MACE-MPA-0 (machine-learned potential) predicts that orthorhombic BaSrCuSb2 in #36 has a bulk elastic modulus of 20 GPa. r²SCAN predicts that monoclinic CdHgSe2 in #8 has a D_calc of 6.691 g/cm³, a mean nearest-neighbor separation of 2.661 angstrom, a lattice parameter along the a axis of 16.09 angstrom, a b lattice parameter of 4.361 angstrom, a cell length c of 7.529 angstrom and a lattice angle β of the conventional cell of 117.8 deg. PET-MAD-S 1.6 (machine-learned potential) predicts that Cs2RbAsF6 in Fm-3m (+1.6% uniaxial strain along [110], other dimensions held) has a min. optical phonon freq. at Γ (imag. as negative) of -67.39 cm-1. PET-MAD-S 1.6+D3(BJ) (machine-learned potential) gives Te2As2S in R-3m a min. optical phonon freq. at Γ (imag. as negative) of -29.14 cm-1. HSEsol gives tetragonal TaSiSb in #129 a density of states within about 0.2 eV of the Fermi energy of 0.158 states/eV per atom. r2SCAN+D3(BJ) gives triclinic Hf3ZrO8 in #1 (remark: doubtful: it includes the strain energy of another functional's geometry) a formation energy from the elements of -3.82 eV per atom. r2SCAN+SOC predicts that tetragonal BaIn2Te4 in #97 has a calculated E_gap of 1.04 eV. GGA-PBEsol gives Cd4MgS4Se in R3m (+0.8% biaxial strain in the (11-20) plane) an atomic volume of 25.1 Å3/atom.